[DFT (PBE)] cubic cesium potassium tin chloride CsKSnCl6 in F-43m, (110)-oriented surface, thickness t = 14.9 Å: γ_surf = 0.1 J m-2
[DFT (PBEsol)] brookite (titanium dioxide), (010)-oriented surface, thickness t = 13.8 Å: γ_surf = 1.0 J m-2; vs observed: TiO2 (brookite, Pbca): mean surface energy 1 J/m² (calorimetry)